According to r²SCAN, K2 Ni1 Rh2 Se6 (No. 12) has a ΔHf of -0.74 eV/atom.

At the r²SCAN level, Ag7 Pt3 (No. 12) shows a ΔHf of -0.01 eV/atom.

At the r²SCAN level, Au4 Ca3 Ga4 (No. 71) shows a ΔHf of -0.70 eV/atom.

At the r²SCAN level, Na1 Pt2 Se3 (No. 186) shows a ΔHf of -0.68 eV/atom.

At the r²SCAN level, In2 Pd6 Sr3 (No. 229) shows a ΔHf of -0.67 eV/atom.

At the r²SCAN level, Sr3Ni2Ga9 (Immm) shows a ΔHf of -0.43 eV/atom.

At the r2SCAN+U level, Ce1 F8 Li2 Mo1 (No. 2) shows a ΔHf of -3.41 eV/atom.

At the r²SCAN level, Cr1 Ga2 Rh3 (No. 65) shows a ΔHf of -0.56 eV/atom.